Simulation summary

With PBE, we obtain for spinel Cr3O4 (Fd-3m, cubic) (pressure: 8 GPa) a theoretical band gap of 0.00 eV.
Calculations on Al3B3N5P (P3m1, trigonal) with PBE+D3(BJ) yield an average volume per atom of 11.9 Å^3/atom.
With PBEsol, we obtain for HgIr4Mn2Ge (R-3m, rhombohedral) (biaxially strained by +3% in the (0001) plane, cell otherwise fixed) an electronic DOS in a window of about ±0.2 eV centered on the Fermi energy of 0.627 states/eV per atom, a spin polarisation in the vicinity of the Fermi level of 83.02 % and a largest on-site spin moment of 3.544 μ_B.
With PET-OMat-S (machine-learned potential), we obtain for CrMo2NbN4 (P2/m, monoclinic) (uniaxial strain ε = +0.75% along [100]) an average volume per atom of 9.9 Å^3/atom.
With LDA, we obtain for MoP (P6_3/mmc, hexagonal) (optimized from the NiAs prototype) (remark: doubtful: it includes the strain energy of another functional's geometry) an energy relative to the P63/mmc phase of 31.85 meV/atom.
With PBE, we obtain for CuMo (P-6m2, hexagonal) (in the unit cell of MoIr) an electronic DOS in a window of about ±0.2 eV centered on the Fermi energy of 0.859 states/eV per atom and a Fermi-surface average of v_F of 4.715 10⁵ m/s.
Calculations on In8N7As (Cm) with AM05 yield an electronic DOS in a window of about ±0.4 eV centered on the Fermi energy of 0.057 states/eV per atom.
With WC, we obtain for ZnMgSeTe (Pmm2, orthorhombic) (biaxially strained by +1.5% in the (001) plane, cell otherwise fixed) an effective mass of electrons of 0.12 mₑ.
With r2SCAN, we obtain for WTiSe4 (P-6m2) (remark: doubtful: it includes the strain energy of another functional's geometry) an E_f of -0.87 eV per atom.
With PBE+D3, we obtain for In5GaPBi5 (Pmm2, orthorhombic) an E_f of 0.02 eV per atom.
Calculations on SiIn (P6_3mc, hexagonal) with LDA yield an average volume per atom of 25.4 Å^3/atom.
Calculations on Al2GeSiO7 (Cm, monoclinic) with MACE-MPA-0 (machine-learned potential) yield a shear modulus (VRH average) of 79.02 GPa, a Hill-averaged Young's modulus of 203.7 GPa, a Poisson's ratio (Voigt–Reuss–Hill average) of 0.289, a polycrystalline longitudinal sound velocity of 8.443 km s⁻¹, a transverse wave speed c_T in a polycrystalline solid of 4.600 km s⁻¹ and a Debye temperature from elastic constants of 691.5 K.
Calculations on Mg2RbCsCl6 (P-6m2, hexagonal) (ε_biax = -2% in the (0001) plane) with MACE-MPA-0 (machine-learned potential) yield a strain energy E_s of 2.428 meV/atom and a mean in-plane stress (negative in compression) of -0.722 GPa.
With LDA, we obtain for NiTi3Si4 (Pm, monoclinic) (uniaxial strain ε = +1.5% along [001]) an average volume per atom of 13.5 Å^3/atom.
With SevenNet-0 (machine-learned potential), we obtain for ordered W0.75Mo0.25S2 (P-6m2, hexagonal) (remark: doubtful: it includes the strain energy of another functional's geometry) an E_f of -0.88 eV per atom.
Calculations on CaAg2GeO4 (I-42m) with LDA yield an E_f of -1.60 eV per atom.